First-principles data

With PBEsol, we obtain for CoAg₂Cu₃ (space group P3̄m1) a DOS near E_F (about ±0.2 eV) of 0.544 states/eV per atom, a spin polarization near the Fermi level of -44.02 %, a Hill-averaged shear modulus G_H of 53.90 GPa, an E_Hill of 144.7 GPa, an elastic modulus C11 of 253.7 GPa and an elastic modulus C12 of 120.6 GPa.
With r2SCAN+D3(BJ), we obtain for the neutral H interstitial in Cs₂AgCl₃ (space group Pnma) (48-atom host supercell, chemical potentials taken from the elemental phases) (remark: doubtful: it includes the strain energy of another functional's geometry) a formation energy of 1.48 eV.
With PET-OMAD-S (machine-learned potential), we obtain for the (110) surface of MgRh5Zn4 (space group P4/mmm) (6.4 Å film) a γ_surf of 1.82 J/m2.
Calculations on Zn substituting for Ga in Y3NiIn2Ga3 (space group P31m) (1 in 9) with LDA (remark: doubtful: it includes the strain energy of another functional's geometry) yield a ΔE_sub of 0.34 eV.
With HSE06, we obtain for Sr4Ca4Si3Ge (space group I4mm) (remark: doubtful: it includes the strain energy of another functional's geometry) a formation energy referenced to the P4/nmm phases of SrCaGe and SrCaSi of 0.027 meV atom⁻¹.
Calculations on La₂AgIn₃ (space group P3m1) with PBEsol yield a DOS near E_F (about ±0.2 eV) of 0.271 states/eV per atom, a Hill-averaged shear modulus G_H of 36.14 GPa, an E_Hill of 90.59 GPa, an elastic modulus C11 of 117.4 GPa, an elastic modulus C12 of 54.04 GPa and an elastic modulus C13 of 37.78 GPa.
Calculations on a neutral vacant Ge site (4-fold site) in HfGe₄SiN₈ (space group R3m) (supercell of 28 atoms) with HSE06 (remark: doubtful) yield a calculated largest energy gap near the Fermi level of 1.863 eV, a cell spin magnetic moment of 0.500 Bohr magnetons and a largest atomic spin magnetic moment of 0.506 Bohr magnetons.
Calculations on the (010) facet of MgCdZnSe₃ (space group Imm2) (4.2 Å thick) with r2SCAN yield a γ_surf of 0.36 J/m2.
With HSE06, we obtain for the (100) facet of PtTe₅ (space group P2/m) (15.3 Å thick) a calculated band-gap energy of 0.00 eV.
Calculations on the (112̄0) facet of ordered Ba₀.₅Ca₀.₅As (space group P6̄m2) (9.5 Å thick) with PBEsol yield a γ_surf of 0.79 J/m2.
With PET-OMat-S (machine-learned potential), we obtain for a neutral Zn vacancy in Fe2ZnAl (space group P4/mmm) (32-atom cell, from the pure elements) a formation energy of 1.49 eV.
Calculations on O on the N site in InGaNSb (space group Pmn2₁) (substituted fraction x = 1/8) with r2SCAN+D4 yield a DOS near E_F (about ±0.4 eV) of 0.193 states/eV per atom.